Crystal & Theory & B-C distance in the transition state (breaking bond) [Å] & Magnitude of the transition state's imaginary frequency (rigid slab) [cm-1] & Net Bader charge on the adsorbate in the transition state [e] & Zero-point correction to the forward barrier [eV] \\
\hline
reaction BC* → B* + C* on Ni-terminated δ-Ni2Si(100) (axes b < a < c) & rev-vdW-DF2 & 2.10 & 213 & -1.36 & -0.06 \\